Simulation summary

crystal; system; functional; remark; result
AlN(0001) with 0.75 ML F (three per four top-layer Al atoms); recoil ejection of AlF2 from the surface, AlF2 (bridging ligands included) given a 18.94 eV kick normal to and out of the surface, 3 Al-N and 2 F-Al bonds to the surface, Al lying 1.69 Å below the top atom, 1.00 nm² lateral cell, 0 K, one MD run; r²SCAN molecular dynamics; -; "force on AlF2 at 7.31 fs (positive back toward the surface) 7.99 eV/Å; force on AlF2 at 15.2 fs (positive back toward the surface) 7.76 eV/Å; force on AlF2 at 23.63 fs (positive back toward the surface) 5.52 eV/Å; force on AlF2 at 35.3 fs (positive back toward the surface) 3.33 eV/Å; force on AlF2 at 47.17 fs (positive back toward the surface) 3.26 eV/Å; force on AlF2 at 60.28 fs (positive back toward the surface) 3.26 eV/Å"
restructured form of amorphous Al2O3 with F; recoil ejection of AlF2 from the surface, AlF2 (bridging ligands included) given a 22.45 eV kick normal to and out of the surface, 4 Al-O and 2 F-Al bonds to the surface, Al lying 2.99 Å below the top atom, 1.11 nm² lateral cell, 0 K, one MD run; r²SCAN molecular dynamics; a learned potential made the glass; "force on AlF2 at 57.02 fs (positive back toward the surface) 3.08 eV/Å; force on AlF2 at 69.46 fs (positive back toward the surface) 2.53 eV/Å; force on AlF2 at 80.54 fs (positive back toward the surface) 1.66 eV/Å; force on AlF2 at 95.97 fs (positive back toward the surface) 0.83 eV/Å; force on AlF2 at 110.27 fs (positive back toward the surface) 0.38 eV/Å; force on AlF2 at 124.94 fs (positive back toward the surface) 0.32 eV/Å"